First-principles data

DFT-r2SCAN run on C2 Ni1 Y1 in Amm2, No. 38 finished: bulk modulus = 166 GPa
DFT-r2SCAN run on HfZr7 in Immm finished: enthalpy of formation = 0.03 eV per atom
r²SCAN+rVV10 run on Hf1 Sb1 Sc1 in P4/nmm, No. 129 finished: theoretical electronic band gap = 0.00 eV
DFT-r2SCAN run on Cd1 Cu2 Se2 Si1 Te2 in Fmm2, No. 42 finished: enthalpy of formation = -0.33 eV per atom
PBEsol+U+V (U and V by linear response) run on K3 Mn1 O3 in P21/c, No. 14, element: Mn finished: highest PBEsol+U+V on-site magnetic moment = 3.11 μB
r²SCAN+rVV10 run on La1 Nb3 O9 in C2/m, No. 12, (31-1) slab (remark: may be polar) finished: specific surface energy = 1.30 J/m2
DFT-r2SCAN run on Hf1 Sb2 Ti2 Zr1 in I4mm, No. 107 finished: theoretical electronic band gap = 0.00 eV
DFT-HSE06 run on Na4 P2 S6 in C2/m, No. 12 finished: theoretical minimum vertical gap between the valence and conduction bands = 4.23 eV, crystal density = 2.07 g/cm3, energy relative to competing phases = -48 meV atom⁻¹